{"compound": "Pt3Ru on amorphous HfO2", "method": "r²SCAN", "remark": "a learned potential made the glass", "vacuum WF of the gate electrode with the dielectric removed [eV]": 5.139, "unrelaxed work of separation [J/m2]": 1.626}